Computed values

formula, system, functional, remark, result
"Langmuir–Hinshelwood step NbCl5* + Si* → NbCl4* + SiCl* on Si-precovered (13.7 Si per nm²), Si-terminated NbSi2(10-12)", cell cross-section 1.53 nm^2, RPBE//rev-vdW-DF2, the layer has a lower arrangement that the search missed; the clean surface was searched harder than the layer, "energy of the transition state less that on the clean surface, both relative to the gas 0.13 eV"
"hydroxylated monoclinic HfO2(-111) (2.3 terminal OH nm⁻², 2.3 bridging OH nm⁻²)", "etch step HF(g) → F (on 1 Hf) + H (on 1 O), with the surface's H-O formed, and O-H parted (HF splitting its H-F bond, starting over Hf and O), 1.31 nm^2 surface supercell", r²SCAN+rVV10, not checked against measurements; no saddle was found, activation barrier (from the start of the path) 0.00 eV